| crystal | space group | functional | formation enthalpy [eV atom⁻¹] |
|---|---|---|---|
| Al4NP2As | Pm | LDA | -0.70 |